Within ωB97M-V/SMD//B3LYP-D4, the second transition state in the aqueous cleavage of the Ga-O bond of GaCl₂(H₂O)-OGa(OH)₂(H₂O) (a cluster model of Ga₂O₃) by H₂O₂ (keeping its O-O bond) (3 further explicit waters, etchant at 1 mol/L, a path on which the metal first binds the new group; at this point: Ga-O breaks) is found to have a Ga-O Wiberg bond order (bond to the leaving group) of 0.15, an intrinsic atomic orbital charge on the central Ga of 1.03 e and an intrinsic atomic orbital charge on the leaving O of -0.83 e.